Simulation summary

Crystal; Space group; System; Theory; Remark; Result
B2 Ba1 O6 Sc1; #148; -; OFR2; -; density of states within about 0.4 eV of the Fermi level 0.473 states/eV per atom
NiPt3Ag5; Imm2; -; DFT (PBEsol); -; "density of states within about 0.4 eV of the Fermi level 0.896 states/eV per atom; energy of mixing from Ni4Ag5 and Pt4Ag5 in the I4/mmm structure -14.32 meV/atom"
In1 Nb6 S8; #143; substitutional selenium impurity at the sulfur site (Se_S) (site 4 of 4), 6.25% Se; optB88-vdW; -; density of states within about 0.4 eV of the Fermi level 0.321 states/eV per atom
C1 Hf2 N5 Nb4; #156; neutral nitrogen-on-carbon antisite defect (N_C), 48-atom cell; hybrid DFT (HSE06); -; density of states within about 0.4 eV of the Fermi level 0.225 states/eV per atom
Cu1 F6 Sb1; #225; neutral copper-on-antimony antisite defect (Cu_Sb), 32-atom cell; DFT (r2SCAN); doubtful; "density of states within about 0.4 eV of the Fermi level 0.177 states/eV per atom; spin polarisation near the Fermi level -97.45 %; net spin moment of the cell 4 μB"
Ca1 Pt2 Zn1; #12; -; r²SCAN+SOC; -; density of states within about 0.4 eV of the Fermi level 0.349 states/eV per atom
ScNi2Au; P4/mmm; neutral Sc-on-Ni antisite, 32-atom cell; vdW-DF; doubtful; density of states within about 0.4 eV of the Fermi level 0.356 states/eV per atom
MgZn4; C2/m; Al substituting for Zn (site 1 of 2), 1 in 24; DFT (r2SCAN); doubtful; density of states within about 0.4 eV of the Fermi level 0.285 states/eV per atom
CrB-type NbB; Cmcm; Ga substituting for B, 1 in 14; hybrid DFT (HSE06); -; density of states within about 0.4 eV of the Fermi level 0.201 states/eV per atom
Heusler NbNi2Ga; #225; -; DFT (PBEsol); -; density of states within about 0.4 eV of the Fermi level 0.659 states/eV per atom
YAlGe; I4/mmm; Cd substituting for Al, 1 in 10; r²SCAN+rVV10; -; density of states within about 0.4 eV of the Fermi level 0.370 states/eV per atom
Al8 Ni3; #12; neutral vacancy on the nickel sublattice (V_Ni) (next to 12 Al), 33-atom cell; hybrid DFT (HSE06); -; density of states within about 0.4 eV of the Fermi level 0.366 states/eV per atom
NiAs-type CoSb; -; -; hybrid DFT (HSE06); -; density of states within about 0.4 eV of the Fermi level 0.485 states/eV per atom
Ga1 In8 Mg6; #148; -; v2-sregTM; -; density of states within about 0.4 eV of the Fermi level 0.399 states/eV per atom
Pt12Ni3Cu; P4/mmm; Ag substituting for Pt (site 3 of 5), 4.17% Ag; DFT (r2SCAN); -; "density of states within about 0.4 eV of the Fermi level 0.996 states/eV per atom; spin polarisation near the Fermi level -24.48 %; largest spin moment on one atom 0.990 μB"
C5 Ti8; #166; -; DFT (r2SCAN); -; density of states within about 0.4 eV of the Fermi level 0.471 states/eV per atom
Nb1 Ni2 Si2; #139; substitutional aluminum impurity at the nickel site (Al_Ni), 1 in 10; DFT (PBEsol); -; density of states within about 0.4 eV of the Fermi level 0.427 states/eV per atom
Au1 Ni1 Sb1 Sn1; #156; substitutional arsenic impurity at the tin site (As_Sn), 1 in 9; r²SCAN+rVV10; -; density of states within about 0.4 eV of the Fermi level 0.409 states/eV per atom
211 MAX phase V2AlC; -; -; DFT (PBEsol); -; density of states within about 0.4 eV of the Fermi level 0.534 states/eV per atom
C1 Cr2 Hf4 N5; #164; neutral carbon self-interstitial (C_i), 48-atom cell; optB86b-vdW; doubtful; "density of states within about 0.4 eV of the Fermi level 0.335 states/eV per atom; spin polarisation near the Fermi level -8.98 %; net spin moment of the cell 13.56 μB; largest spin moment on one atom 2.288 μB"
Cr2CuC; Pmmn; -; DFT (r2SCAN); doubtful: the average over energy may be far from the value at the Fermi level itself, and can even change the other way; density of states within about 0.4 eV of the Fermi level 0.815 states/eV per atom
Pd1 V2; #227; substitutional cadmium impurity at the palladium site (Cd_Pd), 1 in 8; WC; -; density of states within about 0.4 eV of the Fermi level 0.971 states/eV per atom
Al2 Cu4 Ti1 Zn1; #123; -; hybrid DFT (HSE06); -; density of states within about 0.4 eV of the Fermi level 0.317 states/eV per atom
Co6 Mo1 Ti1; #25; -; DFT (r2SCAN); doubtful; "density of states within about 0.4 eV of the Fermi level 0.841 states/eV per atom; spin polarisation near the Fermi level -41.73 %; largest spin moment on one atom 1.545 μB"